DFT results

a-In<sub>2</sub>O<sub>3</sub>, O atom (bonded to 4 In at 2.18 to 2.33 Å) (the lower in coupling of 2 such), pristine structure from quench run 1
functional: r2SCAN with semicore states
remark: such values missed their lab check; a learned potential made the glass; the sign means little, as η is near 1
quadrupole coupling C_Q of ¹⁷O: -2.64 MHz

amorphous TiO2 with 4.1 OH per nm², tetrakis(tert-butoxo)hafnium adsorbed, 1.46 nm² cell, gas at 10 Pa
functional: transition-state theory on optB88-vdW//r2SCAN+rVV10
remark: not checked against measurements; crowded by its periodic images; one patch of a glass that a learned potential made
log10 of the equilibrium fractional coverage by the intact molecule, ignoring reactions (250 °C): 0.0

tetragonal zirconium(IV) silicate (I4<sub>1</sub>/amd, tetragonal), zirconium monovacancy (V<sub>Zr</sub>), lowest formation energy configuration for each q
functional: hybrid DFT (HSE06)
remark: a doubtful state; not checked against measurements
transition level above the valence band top at a hydrostatic volume change of -1.5% (-2/-4): 2.151 eV
transition level above the valence band top at a hydrostatic volume change of +1.5% (-2/-4): 2.013 eV
transition level above the valence band top at -2% biaxial strain in the (001) plane (-2/-4): 2.186 eV
transition level above the valence band top at +2% biaxial strain in the (001) plane (-2/-4): 2.000 eV
transition level above the valence band top at -1% strain under uniaxial stress along [100] in the most favourable orientation (-2/-4): 2.133 eV
transition level above the valence band top at +1% strain under uniaxial stress along [100] in the most favourable orientation (-2/-4): 2.088 eV

tricarbonyl(2,3-dimethylbutadiene)ruthenium adsorbed on amorphous SiO2 with 2.1 OSiMe3 and 2.1 OH per nm², coverage 0.69 per nm², intact
functional: rev-vdW-DF2//r2SCAN+rVV10
remark: not checked against measurements; one small patch, and a learned potential made the glass; the surface is metastable, as it has a lower form
adsorption energy (negative if bound): -0.65 eV

interstitial H atom beneath the Cu(111) surface, least tightly bound of 5 adsorbed H per cell (9.9 per nm²), incorporated at its most favorable site up to 2.15 Å into the slab, with the others kept on the surface
functional: rev-vdW-DF2
remark: this method missed its lab check on pure metals
energy relative to H on the surface: 0.58 eV

gaseous B(SiH3), name: (silyl)boron
functional: B2GP-PLYP-D3(BJ)//ωB97X-D3(BJ)
remark: not checked against measurements; a structure keeps a stray imaginary mode
vertical ionization energy: 8.27 eV
adiabatic ionization energy: 8.07 eV
vertical electron affinity: 0.76 eV
adiabatic electron affinity: 0.92 eV

Mg–Cu pair (neutral atoms, isolated), state: lowest found, energy reference: free atoms
functional: scalar-relativistic CCSD(T)
remark: not checked against measurements
interaction energy (1.6 Å apart): 3.805 eV
interaction energy (1.8 Å apart): 1.194 eV
interaction energy (2 Å apart): -0.061 eV
interaction energy (2.2 Å apart): -0.600 eV

H-covered Si(001)-2×1, strained by −3.0% in its plane, reaction Si2H6(g) + H* → SiH3* + SiH4(g) (exchange with a surface group; the molecule's Si atom gives one of its own H atoms to the leaving group, and takes the surface's) at a surface Si atom, surface cell area 2.22 nm²
functional: transition-state theory on ωB97M-V//r2SCAN+rVV10
remark: not checked against measurements
log10 of the rate constant of crossing the barrier in s⁻¹ (from the adsorbed state, 800 °C): 4.2
log10 of the rate constant of crossing the barrier in s⁻¹ (from the adsorbed state, 1000 °C): 5.5

reaction MoCl5* + H* → MoCl4* + HCl* on Si-terminated tetragonal MoSi2(112) precovered with 7.3 H per nm², 1.24 nm² surface supercell
functional: harmonic transition-state theory on RPBE//rev-vdW-DF2
remark: the layer rearranges into a higher form than its reference, and a lower one may exist; it may split as it lands; the surface itself rearranges; the barrier may be too low, as DFT didn't follow the whole path; DFT didn't follow the whole path; may be too fast, as any rise to the separated fragments isn't counted
log10 of the forward rate constant in s⁻¹ (200 °C, per site at unit coverages): -8.6
log10 of the forward rate constant in s⁻¹ (300 °C, per site at unit coverages): -4.8
log10 of the forward rate constant in s⁻¹ (400 °C, per site at unit coverages): -2.2

amorphous gallium-zinc oxide (2:1 Ga:Zn), Zn atom (bonded to 4 O; 2.19 Å from the defect) at an O vacancy holding one H (charge +1; as H on metal; the missing O was bonded to 2 Ga and 1 Zn; nearest metals Ga at 1.8 Å, Zn at 2.2 Å, Ga at 2.8 Å, Ga at 3.1 Å and Ga at 3.3 Å)
functional: LAK on r2SCAN geometries
remark: such values missed their lab check; a learned potential made the glass
quadrupole coupling C_Q of ⁶⁷Zn: -27.7 MHz

gaseous TaF3⁻, doublet, anion of: tantalum trifluoride
functional: ωB97X-D3(BJ)
harmonic wavenumber (mode 1 of 6 in ascending order): 73 cm-1
harmonic wavenumber (mode 2 of 6 in ascending order): 112 cm-1
harmonic wavenumber (mode 3 of 6 in ascending order): 126 cm-1
harmonic wavenumber (mode 4 of 6 in ascending order): 565 cm-1
harmonic wavenumber (mode 5 of 6 in ascending order): 580 cm-1
harmonic wavenumber (mode 6 of 6 in ascending order): 614 cm-1

β-Si3N4(0001) with 6.0 NH2 and 6.0 NH per nm², reaction N-H* + SiHCl3 → N-SiCl3* + H2 (first ligand exchange), 1.50 nm² cell
functional: HSE06-D3(BJ)//r2SCAN+rVV10
remark: not checked against measurements
adsorption energy before reaction (negative if bound): -0.74 eV
reaction energy (from the separated reactants to the separated products): -1.19 eV
reaction energy (from the separated reactants to the adsorbed products, before desorption): -1.28 eV
desorption energy of the gaseous product: 0.08 eV

monoclinic hafnium dioxide, interstitial hydrogen atom paired with an aluminum atom occupying a hafnium lattice site (H<sub>i</sub>–Al<sub>Hf</sub>), charge state -2, C1 symmetry
functional: RPBE at r2SCAN's lattice
mean distance from H to 2 Hf neighbours (for the defect's H): 2.080 Å
mean distance from Al to 2 O neighbours (for the defect's Al): 1.892 Å

amorphous In-Ga-Zn oxide (In:Ga:Zn = 3:1:2), O atom (bonded to 2 In and 1 Ga at 1.83 to 2.28 Å), defect-free, quenched sample 7
functional: r2SCAN with semicore states
remark: such values missed their lab check; a learned potential made the glass
quadrupole coupling C_Q of ¹⁷O: 4.80 MHz

interstitial O<sub>2</sub> in amorphous Ga-Zn-O (Ga:Zn = 1:1), site bordering a void, geometry at charge 0: spin-triplet O<sub>2</sub>, both O atoms without metal bonds
functional: hybrid DFT (HSE06)
remark: a learned potential made the glass; not checked against measurements, and a related check on crystals missed; one site in one model
transition level below conduction band (0/-2): 0.96 eV
transition level below conduction band (0/-1): 1.03 eV
transition level below conduction band (-1/-2): 0.90 eV

amorphous InGaZnO4 (cooled at 3 K/ps), O atom (bonded to 3 Ga and 1 Zn; 3.09 Å from the defect) at interstitial H (charge +1; as a hydroxyl; nearest metals Ga at 2.3 Å, Zn at 2.4 Å, Zn at 2.5 Å, Ga at 2.6 Å and Zn at 3.2 Å)
functional: DFT (r2SCAN)
remark: not checked against measurements; a learned potential made the glass; without the cell's charged background, about 0.2 eV higher per unit of positive charge; with the core hole its sign may differ
initial-state O 1s binding-energy shift (relative to its element's mean in the defect-free film): 0.52 eV
initial-state O 1s binding-energy shift (relative to the same atom without the defect): -0.04 eV

supported Cu_6 cluster on Ru(0001) with a quarter-monolayer (2×2) adlayer of hcp-site O
functional: r2SCAN+rVV10
remark: the slab's magnetism may be an artefact; this method missed its lab check; reactions weren't searched for, so a lower one may exist
energy of a form that breaks surface bonds, relative to the lowest intact form: -0.18 eV

gas-phase reaction Al(CH3CH(CH2)CH3)I2 → Al(CH3)I2 + CH3CHCH2
functional: ωB97M(2)//PBE0-D3(BJ)
remark: the same calculation in ωB97M-V missed its lab check on main-group barriers
activation enthalpy at 298 K (one step): 155.5 kJ/mol

Ti(CH3CH(CH3)O)4 adsorbed on Al-terminated γ-TiAl(110)
functional: detailed balance with unit sticking on rev-vdW-DF2
remark: this method missed its lab check on binding energies
log10 of the desorption rate constant in s⁻¹ (200 °C): -10.9
log10 of the desorption rate constant in s⁻¹ (300 °C): -5.0
log10 of the desorption rate constant in s⁻¹ (400 °C): -0.8

Mo3Si (Pm-3n), free-standing 0.48 nm diameter [100] nanowire, 6 atoms per repeat, as Mo4Si2
functional: DFT (r2SCAN)
share of the bulk's bonds lost in the ideal cut (bonds of up to 3.28 Å): 55 %
share of undercoordinated atoms in the ideal cut: 100 %

gas-phase reaction cyclo[C(CH(CH3)2)CH2CH2C(CH3)CHCH] → cyclo[C(C(CH3)2)CH2CHC(CH3)CHCH] + H2
functional: ωB97M-V//PBE0-D3(BJ)
remark: this method missed its lab check on main-group barriers
activation enthalpy at 298 K (one step): 453.6 kJ/mol

a shorted capacitor of monoclinic (P21/c) ZrO2 (001) between Mo(110) electrodes, 8 cation planes thick, clamped to the polar phase's lattice, twofold axis a along the polar phase's long axis, bcc Mo strained to fit the film, abrupt single-domain model
functional: r2SCAN+rVV10
remark: not checked against measurements
out-of-plane electric field in the film (magnitude): 0.2 MV/cm

gaseous Mo(NH2), name: amidomolybdenum
functional: binary-encounter-Bethe (BEB) theory on Hartree-Fock orbitals with an ωB97M-V threshold
remark: not checked against measurements; Hartree-Fock's electronic state may differ from DFT's; a structure keeps a stray imaginary mode
total electron-impact ionization cross section at 50 eV: 8.70 Å²
total electron-impact ionization cross section at 70 eV: 8.87 Å²
total electron-impact ionization cross section at 100 eV: 8.46 Å²
total electron-impact ionization cross section at 200 eV: 6.63 Å²
total electron-impact ionization cross section at 500 eV: 3.88 Å²
total electron-impact ionization cross section at 1000 eV: 2.35 Å²

aqueous oxidation of the Si-C bond of Si(OH)3-CH3 (a cluster model of a low-k organosilicate) by H2O2 with F⁻, nonconcerted oxidation, 3 additional explicit H₂O, 1 M preformed etchant complex
functional: PBE0-D3(BJ)/SMD//B3LYP-D4
remark: this method missed its lab check; the change with temperature is unreliable
log10 of the Eyring rate per bond in s⁻¹ (80 °C, 1 mol/L of preassociated etchant): -10.0

the gas-phase reaction GeCl3Br → GeCl3 + Br
functional: a collision-limit estimate on CCSD(T)//PBE0-D3(BJ)
remark: not checked against measurements
log10 of an upper bound on the high-pressure rate constant in s⁻¹ (200 °C): -17.7
log10 of an upper bound on the high-pressure rate constant in s⁻¹ (300 °C): -11.7
log10 of an upper bound on the high-pressure rate constant in s⁻¹ (400 °C): -7.4

alpha-aluminium oxide (R-3c, rhombohedral), oxygen interstitial paired with an interstitial hydrogen atom (O<sub>i</sub>–H<sub>i</sub>), charge -1, atom: O with 4 Al at 1.82 to 1.99 Å and 3 O at 2.08 to 2.23 Å, part of the defect
functional: PBEsol ΔSCF on r2SCAN geometries
remark: such values missed their lab check
core-level O 1s binding-energy shift (relative to the perfect crystal): -1.81 eV

LaLuO<sub>3</sub> in its perovskite form, P21/m film in (001) orientation, strained -1% along both in-plane directions
functional: r2SCAN+rVV10
remark: not checked against measurements
strain energy relative to the stress-free cell: 13.3 meV per formula unit
mean in-plane stress (positive if tensile): -2.9 GPa

the aqueous cleavage of the Si-As bond of SiH2(OH)-AsH2 (a cluster model of arsenic-doped silicon) by water, 3 further explicit waters, in pure water, direct path with no adduct
functional: PBE0-D3(BJ)/SMD//B3LYP-D4
remark: this method missed its lab check
Gibbs energy of the reactant complex relative to the separated reactants (25 °C): 9.7 kJ/mol
Gibbs energy of the first transition state relative to the separated reactants (Si-O forms, Si-As breaks and H transfer, 25 °C): 76.5 kJ/mol
Gibbs energy of the intermediate relative to the separated reactants (with the bond broken and a new group on the center, 25 °C): 48.3 kJ/mol
Gibbs energy of the product complex relative to the separated reactants (25 °C): -49.8 kJ/mol

MoO<sub>2</sub>Cl<sub>2</sub> adsorbed on hydroxylated wurtzite ZnO(10-10), with 3.0 terminal OH, 3.0 bridging OH and 3.0 H<sub>2</sub>O per nm², coverage 0.75 per nm², reacted: split into MoO3HCl (with OH from the surface, unbound) and Cl (on Zn), 1 Mo-Cl bond opened
functional: rev-vdW-DF2//r2SCAN+rVV10
remark: not checked against measurements; other products may be lower
reactive adsorption energy from the gas (negative if exothermic): -1.31 eV

short-circuited Hf(0001)/wurtzite GaN(0001)/Hf(0001) capacitor, 8 cation planes thick, hcp Hf strained to fit the film, single domain
functional: LDA on r2SCAN+rVV10 geometries
remark: the same calculation in HSE06 missed its lab check; an interface reacted; in GaN, electron barriers came out too high and hole barriers too low
electron barrier (interface that the polarization points away from): 0.33 eV
electron barrier (interface that the polarization points toward): 1.46 eV
hole barrier (interface that the polarization points away from): 1.61 eV
hole barrier (interface that the polarization points toward): 0.48 eV

(32-51) twin boundary in WC-type WC
functional: PBEsol + spin-orbit coupling + Landauer transport
remark: the same calculation in r2SCAN missed its lab check on pure metals' clean boundaries; a lower structure may exist
specific resistance: 9.84 fΩ m²
mean electron reflection probability: 73.0 %
Landauer conductance per area: 0.07411 ×10¹⁵ S/m²

the gas-phase dissociation MoOCl(OiPr) → MoCl(OiPr) + O
functional: ωB97M-V//ωB97X-D3(BJ)
remark: not checked against measurements
bond dissociation energy at 0 K: 6.63 eV